{"formula": "2H-tungsten diselenide", "case": "titanium atom occupying a tungsten lattice site", "xc": "hybrid DFT (HSE06)", "remark": "this method missed its lab check", "q_min (lowest stable charge state) [e]": -2}
{"formula": "Sr3In11", "sg": "Immm", "case": "r2SCAN structure, axes a < b < c", "xc": "r²SCAN + Boltzmann transport with a constant relaxation time", "remark": "this method missed its lab check on Hall coefficients for a constant mean free path; a component's sign depends on the scattering that is assumed", "ordinary low-field Hall coefficient RH for B ∥ a at 295 K (negative for electrons) [×10⁻¹⁰ m³/C]": 5.09, "295 K ordinary Hall coeff. (low field, B along b, − for electrons, + for holes) [×10⁻¹⁰ m³/C]": 6.25, "295 K low-field ordinary Hall coefficient (B along c, electrons negative, holes positive) [×10⁻¹⁰ m³/C]": 1.84, "orientation-averaged normal Hall coefficient at 295 K (low field, negative for n-type conduction) [×10⁻¹⁰ m³/C]": 4.39}
{"formula": "Cu(100) with Mn in a quarter of its top layer", "xc": "RPBE", "remark": "the added element's arrangement is assumed", "E_vac − EF [eV]": 4.09}
{"formula": "N-for-O substitution in amorphous In-Ga oxide with 3 In to every 1 Ga", "case": "O site originally coordinated by Ga (1.82 Å) and two In (2.23, 2.24 Å), EF at the CBM, referenced to ½N2 and ½O2", "xc": "DD-PBE0", "remark": "a learned potential made the glass; not checked against measurements, and a related check on crystals missed; one site in one model", "formation energy of the defect in the +1 charge state [eV]": 5.21, "formation energy of the defect in the -1 charge state [eV]": 3.62}
{"formula": "hydroxylated (0001) surface of α-Al2O3 with a bridging OH density of 15.3 nm⁻²", "case": "C atom (in C4H10Ga; bonded to 2 H, C and Ga; one of 2 alike) of the adsorbed product of the step O-H* + GaEt3 → O-GaEt2* + C2H6, coverage 0.73 × 10¹⁴ cm⁻²", "xc": "PBEsol ΔSCF on r²SCAN+rVV10 geometries", "remark": "not checked against measurements; the product may have lower forms", "core-level C 1s binding-energy shift (relative to C bonded to 2 H, C and Ga in gaseous GaEt3) [eV]": -1.84}
{"formula": "amorphous Ga-Zn oxide (Ga:Zn = 1:1)", "case": "O atom (bonded to 3 Ga; to 4 Ga without the defect; 3.29 Å from the defect) at an O vacancy (charge +2; the missing O was bonded to 1 Ga and 2 Zn; nearest metals Ga at 1.8 Å, Zn at 2.1 Å, Zn at 2.2 Å, Ga at 3.2 Å and Zn at 3.5 Å)", "xc": "LAK on r²SCAN geometries", "remark": "such values missed their lab check; a learned potential made the glass", "¹⁷O QCC (C_Q) [MHz]": 4.33}
{"formula": "amorphous multicomponent oxide with In, Ga and Zn cations in a mole ratio of 1:3:2", "case": "O atom (bonded to 2 Ga and 1 Zn; 3.38 Å from the defect) at interstitial H (charge +1; as a hydroxyl; nearest metals Ga at 2.5 Å, Zn at 2.6 Å, Zn at 2.6 Å, Zn at 2.7 Å and Zn at 2.7 Å)", "xc": "DFT (r2SCAN)", "remark": "such values missed their lab check; a learned potential made the glass", "¹⁷O QCC (C_Q) [MHz]": 5.35, "quadrupole asymmetry parameter η": 0.40}
{"formula": "amorphous SiO2 surface at a coverage of 4.1 OH per nm²", "case": "C atom (bonded to 3 H and In; C-In 2.18 Å; one of 2 alike) of intact adsorbed InMe3, coverage 0.69 × 10¹⁴ cm⁻²", "xc": "PBEsol ΔSCF on r²SCAN+rVV10 geometries", "remark": "not checked against measurements; one small patch, and a learned potential made the glass; the surface is metastable, as it has a lower form", "C 1s core-level shift relative to C bonded to 3 H and In in gas-phase InMe3 [eV]": -0.39}
{"formula": "4H-SiC (P63mc) with Bi on 2.08% of the Si sites (1.0×10²¹ cm⁻³)", "case": "periodic array of neutral dopants, site beside 4 C (quasi-cubic), at the undoped r2SCAN lattice, site symmetry 3m", "xc": "DFT (r2SCAN)", "remark": "not checked against measurements; another form is close in energy, and other methods may prefer it", "mean stress-free linear lattice strain [%]": 0.497, "relative change in lattice parameter c on relaxing the cell [%]": 0.516, "in-plane lattice strain (⊥ c) on relaxing the cell [%]": 0.488, "doping-induced linear strain coefficient β (ε = βN) [Å3]": 4.93, "computed Eg(strained) − Eg(unstrained) for the dopant-induced lattice strain alone [eV]": 0.000}
{"formula": "m-HfO2 (space group P21/c) with substitutional Gd at 12.5% and Ce at 6.25% of cation sites plus charge-compensating vacancies at 3.12% of O sites", "case": "stress-free, Hf26Gd4Ce2O62 SQS supercell, one configuration", "xc": "DFT (LDA)", "remark": "not checked against measurements", "shortest lattice parameter of the pseudocubic cell [Å]": 5.148, "intermediate pseudocubic lattice parameter [Å]": 5.165, "maximum pseudocubic lattice parameter [Å]": 5.304}
{"formula": "substrate-free Hf0.5Zr0.5O2 film 3 cation layers thick, cut parallel to the (110) plane of the non-polar Pbcn crystal", "case": "indices based on a 5.0 × 5.7 × 5.2 Å unit cell, layered Hf/Zr ordering, bare surfaces", "xc": "HSE06 on r²SCAN+rVV10 geometries", "remark": "not checked against measurements", "surface formation energy (mean of both faces) [J m⁻²]": 1.40, "energy with respect to the bulk monoclinic (P21/c) phase [meV per cation]": 656.9, "total energy of the corresponding bulk phase relative to the bulk m-phase (P21/c) [meV per cation]": 84.5, "magnitude of the vacuum potential step across the slab [eV]": 0.00}
{"formula": "the gas-phase dissociative electron attachment e⁻ + HfCl2(OH)2 → HfCl(OH)2⁻ + Cl", "xc": "ωB97M-V//ωB97X-D3(BJ)", "remark": "not checked against measurements", "0 K thermochemical threshold energy [eV]": 4.61}
{"formula": "zinc(II) oxide", "case": "carbon atom occupying an oxygen lattice site, charge -1, Cs symmetry, local vibrational mode: the 3rd highest of 3", "xc": "DFT (r2SCAN)", "remark": "its lab check passed, but had no case like this; may lie within the host's longitudinal optical band", "harmonic vibrational wavenumber [1/cm]": 590}
{"formula": "gas-phase ion-pair formation e⁻ + NHEt → CH2=NH⁺ + CH3⁻ + e⁻", "case": "parent molecule: ethylaminyl radical", "xc": "r²SCAN-D4//ωB97X-D3(BJ)", "remark": "not checked against measurements", "0 K thermochemical threshold energy [eV]": 10.68}
{"formula": "(001) SnF4 surface", "case": "reaction Sn* + 4 F* + 2 Hhfac(g) → Sn vacancy + SnF2(hfac)2(g) + 2 HF(g) at a top Sn atom (originally bonded to 6 F), 1.65 nm² supercell", "xc": "r²SCAN+rVV10", "remark": "this method missed its lab check on which materials etch", "ΔE_rxn per atom removed (overall reaction) [eV]": 3.74}
{"formula": "O-vacancy defect near the interface between Al2O3 and Al0.25Ga0.75N(0001)", "case": "interface 2 between Al0.25Ga0.75N (N face, (000-1)) and amorphous Al2O3, 2.9 Å into the Al2O3, 3 Al nearest neighbours, EF at VBM (Al0.25Ga0.75N), with respect to O2 molecules", "xc": "HISS", "remark": "one site in one model; not checked against measurements", "formation energy, charge state +1 [eV]": 4.14, "formation energy, charge state 0 [eV]": 6.19}